Simulation summary

| crystal | case | functional | remark | result |
|---|---|---|---|---|
| amorphous mixed oxide of indium, gallium and zinc in the atomic proportions 1:1:2 | Zn atom (bonded to 4 O; 3.17 Å from the defect) at an O vacancy holding one H (charge -1; as H on metal; the missing O was bonded to 2 In and 2 Zn; nearest metals Zn at 1.6 Å, In at 1.9 Å, Zn at 2.3 Å, In at 2.8 Å and Zn at 3.5 Å) | LAK on r2SCAN geometries | such values missed their lab check; a learned potential made the glass; metals trap two of the electrons, and in HSE06 such forms are almost never as stable as charge +1 | C_Q(⁶⁷Zn) 33.5 MHz |
| amorphous InGaZnO4 (cooled at 270 K/ps) | Zn atom (bonded to 4 O; 3.00 Å from the defect) at interstitial H (charge -1; as a hydroxyl; nearest metals Ga at 2.4 Å, In at 2.6 Å, In at 2.6 Å, Zn at 3.0 Å and Ga at 3.2 Å) | HSE06 on r2SCAN geometries | such values missed their lab check; a learned potential made the glass; it may ionize in a larger cell; metals trap two of the electrons, and in HSE06 such forms are almost never as stable as charge +1; includes a lasting rearrangement of the glass | C_Q(⁶⁷Zn) 19.7 MHz |
| amorphous Ga-Zn oxide (Ga:Zn = 1:2) | Zn atom (bonded to 4 O; 3.83 Å from the defect) at an O vacancy (charge 0; the missing O was bonded to 2 Ga and 1 Zn; nearest metals Ga at 1.5 Å, Ga at 1.6 Å, Zn at 2.0 Å, Zn at 2.7 Å and Zn at 3.6 Å) | HSE06 on r2SCAN geometries | such values missed their lab check; a learned potential made the glass | C_Q(⁶⁷Zn) -23.8 MHz |
| amorphous mixed oxide of indium, gallium and zinc in the atomic proportions 3:1:2 | Zn atom (bonded to 4 O at 1.92 to 2.05 Å), defect-free, melt-quenched sample 6 | HSE06 on r2SCAN geometries | such values missed their lab check; a learned potential made the glass | C_Q(⁶⁷Zn) -18.2 MHz |
| In-Zn-O in the amorphous phase (In:Zn at. ratio 1:2) | Zn atom (bonded to 4 O; 2.41 Å from the defect) at an O vacancy (charge +2; the missing O was bonded to 1 In and 3 Zn; nearest metals In at 2.3 Å, Zn at 2.4 Å, Zn at 2.5 Å, Zn at 2.7 Å and Zn at 3.3 Å) | HSE06 on r2SCAN geometries | such values missed their lab check; a learned potential made the glass | C_Q(⁶⁷Zn) 16.4 MHz |
| amorphous mixed oxide of indium, gallium and zinc in the atomic proportions 1:3:6 | Zn atom (bonded to 3 O; to 4 O without the defect; 2.73 Å from the defect) at interstitial H (charge -1; as H on metal; nearest metals Zn at 1.6 Å, Zn at 1.7 Å, Zn at 2.7 Å, Zn at 3.0 Å and Zn at 3.0 Å) | HSE06 on r2SCAN geometries | such values missed their lab check; a learned potential made the glass; usually not the lowest form at this charge; the sign means little, as η is near 1 | C_Q(⁶⁷Zn) -42.7 MHz |
| amorphous mixed oxide of indium, gallium and zinc in the atomic proportions 2:2:1 | Zn atom (bonded to 4 O; 3.56 Å from the defect) at interstitial H (charge +1; as a hydroxyl; nearest metals Ga at 2.4 Å, In at 2.6 Å, In at 2.7 Å, In at 3.0 Å and Ga at 3.3 Å) | LAK on r2SCAN geometries | such values missed their lab check; a learned potential made the glass; includes a lasting rearrangement of the glass; the sign means little, as η is near 1 | C_Q(⁶⁷Zn) -18.7 MHz |
| amorphous mixed oxide of indium, gallium and zinc in the atomic proportions 1:3:2 | Zn atom (bonded to 4 O; 2.81 Å from the defect) at interstitial H (charge -1; as a hydroxyl; nearest metals Ga at 2.3 Å, Zn at 2.5 Å, Ga at 2.8 Å, Zn at 2.8 Å and Ga at 2.9 Å) | LAK on r2SCAN geometries | such values missed their lab check; a learned potential made the glass; metals trap two of the electrons, and in HSE06 such forms are almost never as stable as charge +1; the sign means little, as η is near 1 | C_Q(⁶⁷Zn) -26.5 MHz |
| amorphous mixed oxide of indium, gallium and zinc in the atomic proportions 5:1:6 | Zn atom (bonded to 4 O; 3.50 Å from the defect) at an O vacancy (charge 0; the missing O was bonded to 1 In, 1 Ga and 2 Zn; nearest metals Ga at 1.7 Å, In at 1.8 Å, Zn at 1.9 Å, Zn at 2.8 Å and Zn at 2.9 Å) | LAK on r2SCAN geometries | such values missed their lab check; a learned potential made the glass | C_Q(⁶⁷Zn) 9.5 MHz |
| In-Zn-O in the amorphous phase (In:Zn at. ratio 1:3) | Zn atom (neighbours O at 1.87, 1.95 and 2.02 Å; H at 1.64 Å; nearest metal Zn at 2.75 Å; 1.64 Å from the defect) at an O vacancy holding one H (charge +1; as H on metal; the missing O was bonded to 4 Zn; nearest metals Zn at 1.7 Å, Zn at 2.0 Å, Zn at 2.4 Å, Zn at 2.6 Å and Zn at 3.4 Å) | HSE06 on r2SCAN geometries | such values missed their lab check; a learned potential made the glass; includes a lasting rearrangement of the glass | C_Q(⁶⁷Zn) 17.9 MHz; electric-field-gradient (EFG) asymmetry η 0.46 |
| amorphous mixed oxide of indium, gallium and zinc in the atomic proportions 2:1:2 | Zn atom (bonded to 4 O at 1.88 to 2.13 Å), defect-free, melt-quenched sample 1 | r2SCAN with semicore states | such values missed their lab check; a learned potential made the glass; the sign means little, as η is near 1 | C_Q(⁶⁷Zn) 43.1 MHz |
| amorphous Ga-Zn oxide (Ga:Zn = 1:5) | Zn atom (bonded to 4 O at 1.92 to 2.05 Å), defect-free, quenched sample 2 | r2SCAN with semicore states | such values missed their lab check; a learned potential made the glass | C_Q(⁶⁷Zn) 22.4 MHz |
| amorphous mixed oxide of indium, gallium and zinc in the atomic proportions 2:1:1 | Zn atom (bonded to 3 O; 3.99 Å from the defect) at interstitial H (charge +1; as a hydroxyl; nearest metals Zn at 2.4 Å, Ga at 2.5 Å, In at 2.7 Å, Zn at 2.8 Å and Ga at 3.1 Å) | r2SCAN | such values missed their lab check; a learned potential made the glass | C_Q(⁶⁷Zn) 52.9 MHz; electric-field-gradient (EFG) asymmetry η 0.49 |
| Ga-Zn-O in the amorphous phase (Ga:Zn at. ratio 1:1) | Zn atom (bonded to 4 O; 3.55 Å from the defect) at an O vacancy holding one H (charge -1; as H on metal; the missing O was bonded to 3 Ga; nearest metals Ga at 1.8 Å, Ga at 1.9 Å, Ga at 2.3 Å, Zn at 3.1 Å and Zn at 3.2 Å) | LAK on r2SCAN geometries | such values missed their lab check; a learned potential made the glass; metals trap two of the electrons, and in HSE06 such forms are almost never as stable as charge +1 | C_Q(⁶⁷Zn) 17.8 MHz |
| amorphous mixed oxide of indium, gallium and zinc in the atomic proportions 1:1:4 | Zn atom (bonded to 4 O at 1.96 to 2.07 Å), defect-free, melt-quenched sample 3 | r2SCAN | such values missed their lab check; a learned potential made the glass | C_Q(⁶⁷Zn) 13.4 MHz; electric-field-gradient (EFG) asymmetry η 0.66 |
| amorphous mixed oxide of indium, gallium and zinc in the atomic proportions 5:1:3 | Zn atom (bonded to 4 O; 3.51 Å from the defect) at an O vacancy (charge +2; the missing O was bonded to 2 In, 1 Ga and 1 Zn; nearest metals In at 2.3 Å, In at 2.3 Å, Zn at 2.5 Å, Ga at 2.9 Å and In at 3.3 Å) | LAK on r2SCAN geometries | such values missed their lab check; a learned potential made the glass; the structure isn't a minimum in HSE06; includes a lasting rearrangement of the glass | C_Q(⁶⁷Zn) 37.0 MHz |
| In-Zn-O in the amorphous phase (In:Zn at. ratio 1:5) | Zn atom (bonded to 4 O; 3.33 Å from the defect) at an O vacancy (charge 0; the missing O was bonded to 1 In and 3 Zn; nearest metals Zn at 1.7 Å, Zn at 1.8 Å, Zn at 2.1 Å, In at 2.2 Å and Zn at 2.9 Å) | r2SCAN | such values missed their lab check; a learned potential made the glass; it may ionize in a larger cell | C_Q(⁶⁷Zn) 29.8 MHz; electric-field-gradient (EFG) asymmetry η 0.56 |
| In-Zn-O in the amorphous phase (In:Zn at. ratio 1:1) | Zn atom (bonded to 4 O; 3.55 Å from the defect) at interstitial H (charge -1; as H on metal; nearest metals Zn at 1.7 Å, Zn at 1.8 Å, In at 2.8 Å, Zn at 2.9 Å and Zn at 3.1 Å) | r2SCAN | such values missed their lab check; a learned potential made the glass; usually not the lowest form at this charge | C_Q(⁶⁷Zn) 42.9 MHz; electric-field-gradient (EFG) asymmetry η 0.83 |